{"formula": "intermediate in aqueous H3PO4 cleavage of the Si-N bond of Si(OH)3-NHSiH3, a Si3N4 cluster model", "case": "6 further explicit waters, etchant at 1 mol/L, associative path; at this point: adduct", "xc": "ωB97M-V/SMD//B3LYP-D4", "Si-N Wiberg bond order (bond to the leaving group)": 0.41, "IAO-derived charge of the silicon center [e]": 1.85, "IAO-derived partial atomic charge on the N being displaced [e]": -0.93}
{"formula": "Pd at the Σ5 (001) twist boundary in face-centred cubic Cu", "case": "one solute atom per 0.64 nm²", "xc": "r2SCAN", "remark": "this method missed its lab check", "minimum segregation energy over all sites, relative to a substitutional site in bulk Cu (negative if bound) [eV]": -0.31}
{"formula": "a-In-Ga-O (cation ratio In:Ga = 1:5)", "case": "O atom (bonded to 3 Ga; 3.13 Å from the defect) at an O vacancy holding one H (charge -1; as H on metal; the missing O was bonded to 3 Ga; nearest metals Ga at 1.8 Å, Ga at 1.8 Å, Ga at 2.6 Å, Ga at 3.4 Å and Ga at 3.5 Å)", "xc": "r2SCAN", "remark": "not checked against measurements; a learned potential made the glass; metals trap two of the electrons, and in HSE06 such forms are almost never as stable as charge +1; includes a lasting rearrangement of the glass; without the cell's charged background, about 0.2 eV higher per unit of positive charge; with the core hole its sign may differ", "O 1s binding energy shift without final-state effects, relative to the O average in the defect-free film [eV]": 0.72, "initial-state O 1s core-level shift (CLS) from the same atom's binding energy in the pristine structure [eV]": 0.13}
{"formula": "amorphous In-Ga-Zn-O (In:Ga:Zn = 1:2:1)", "case": "In atom (neighbours O at 2.10, 2.15, 2.15, 2.18, 2.20 and 2.27 Å; nearest metal In at 3.17 Å; 4.59 Å from the defect) at an O vacancy holding one H (charge 0; as H on metal; the missing O was bonded to 1 In, 2 Ga and 1 Zn; nearest metals Ga at 1.8 Å, In at 1.9 Å, Zn at 2.6 Å, Ga at 2.6 Å and In at 3.6 Å)", "xc": "LAK on r²SCAN geometries", "remark": "a learned potential made the glass; this form is never the stable one in HSE06", "s-projected atomic spin population (PAW sphere) [electrons]": 0.003, "p contribution to the atom's net spin in its projector augmented-wave (PAW) sphere [electrons]": 0.002, "spin-up minus spin-down d occupation in the atom's PAW sphere [electrons]": 0.001}
{"formula": "hydroxylated (-111) face of monoclinic-phase ZrO2 with bridge-bonded OH at an areal density of 4.5 nm⁻²", "case": "band of the bend of OH bonded to Hf and Zr (mixed with the bend of OH bonded to Zr; the 3rd highest in wavenumber of 3 such; one mode per cell) at the reacting site after the step O-HfCl3* + H2O → O-HfCl2(OH)* + HCl (earlier: HfCl4 binds at O-H and loses Cl as HCl), 1.3 nm² cell", "xc": "rev-vdW-DF2", "remark": "not checked against measurements; the product may have lower forms", "absolute IR intensity A per cell (E-field perpendicular to the surface) [km/mol]": 0.2}
{"formula": "Hf0.5Zr0.5O2 (orthorhombic) between TiN(111) contacts", "case": "Ti atom (bonded to 3 N at 2.04 to 2.13 Å, 1 O at 2.25 Å and 1 Si at 2.57 Å; bonded to the added Si; in the electrode's outer plane that the polarization points towards) at Si on Zr's site (2.1 Å into the orthorhombic Hf0.5Zr0.5O2 from the electrode's outer plane that the polarization points towards) in a stack", "xc": "PBEsol ΔSCF on r²SCAN geometries", "remark": "atoms' shifts narrowly missed their lab check; one small model of the interface; includes a wider rearrangement of the stack; atoms move off their sites; the stack's own moments are left out", "Fermi-level-referenced Ti 2p3/2 binding energy (calibrated with one measured line) [eV]": 454.95, "Ti 2p core-level shift relative to the mean binding energy inside the defect-free electrode [eV]": -0.61, "initial-state contribution to the Ti 2p core-level shift relative to the mean line position inside the electrode without the defect [eV]": -0.67, "total minus initial-state Ti 2p core-level shift, both measured from the mean line inside the electrode in the defect-free model [eV]": 0.06}
{"formula": "cadmium telluride (CdTe)", "case": "Bi substituting for Cd", "xc": "DD-RSH-CAM", "zero-phonon energy for hole capture at a centre of charge 0 [eV]": 1.68, "E_rel (h⁺ capture at q = 0) [eV]": 0.62, "⟨ħω⟩ (h⁺ capture, initial q = 0) [meV]": 9, "lower limit of the Huang-Rhys parameter for hole capture at q = 0": 73.1, "classical energy barrier for hole capture by multiphonon emission at charge 0 [eV]": 0.45, "PL band maximum ħω_max for radiative capture of a VBM hole in charge state 0 [eV]": 1.06}
{"formula": "gallium(III) nitride (GaN)", "case": "Mn substituting for Ga adjacent to a vacant Ga site, in its lowest form at each charge", "xc": "HSE06", "remark": "the spin is unsure; not checked against measurements", "formation energy relative to the unstrained crystal at -1.5% hydrostatic volume strain, charge -1, Fermi energy at the valence band edge [meV]": 40, "formation energy relative to the unstrained crystal at +1.5% hydrostatic volume strain, charge -1, Fermi energy at the valence band edge [meV]": -57, "formation energy at -2% (001) biaxial strain relative to the unstrained crystal, charge state -1, Fermi level at the valence band maximum [meV]": 133, "formation energy at +2% (001) biaxial strain relative to the unstrained crystal, charge state -1, Fermi level at the valence band maximum [meV]": -411, "strain-induced shift in formation energy for the lowest-energy defect orientation, uniaxial stress along [100], -1% strain, q = -1, E_F = E_VBM [meV]": -25, "strain-induced shift in formation energy for the lowest-energy defect orientation, uniaxial stress along [100], +1% strain, q = -1, E_F = E_VBM [meV]": -104}
{"formula": "alpha-aluminum oxide", "sg": "R-3c, rhombohedral", "case": "C substituting for O adjacent to Zn substituting for Al, charge 0, spin 1/2, about C1 symmetry, nucleus: O with 3 Al at 1.82 to 2.03 Å and 1 Zn at 2.11 Å, 2.55 Å from the atom with the most spin", "xc": "HSE06", "remark": "this charge is never the stable one", "l = 1 component of the spin population in the atom's PAW sphere [electrons]": 0.055}
{"formula": "Ir(111) with one fcc-bound O atom per four top-layer Ir atoms (2×2 periodicity)", "case": "Br atom (in Br3Ti; bonded to Ti, and to Ir of the surface; one of 2 alike) of reacted TiBr4 (split into Br3Ti (on Ir and O) and Br (on Ir)), coverage 0.98 per nm²", "xc": "PBEsol ΔSCF on r²SCAN+rVV10 geometries", "remark": "its lab check passed, but had no case like this; other products may be lower", "Br 3d5/2 BE (vs. E_F, one-point calibration to experiment) [eV]": 68.29}
{"formula": "beta-gallium(III) oxide", "case": "C substituting for O adjacent to a vacant O site, on the O site with 4 Ga neighbours at a mean 2.01 Å and the O site with 3 Ga neighbours at a mean 1.87 Å, net spin 0 μB at charge +2 and 1 μB at charge +1, in a metastable form at charge +1", "xc": "HISS", "remark": "one charge is never the lowest (negative U); such values missed their lab check", "Franck-Condon photoionization energy for electron release from charge +1 [eV]": 3.64}
{"formula": "ZrSiO4", "sg": "I41/amd", "case": "F on O's site next to a vacancy of O, charge +3, atom: Zr with 7 O at 2.10 to 2.29 Å and 1 F at 2.22 Å, 2.2 Å from the defect", "xc": "PBEsol ΔSCF on r²SCAN geometries", "remark": "such values missed their lab check, which had only other elements", "binding-energy shift of the Zr 3d photoemission peak from its position in the defect-free material [eV]": 0.87}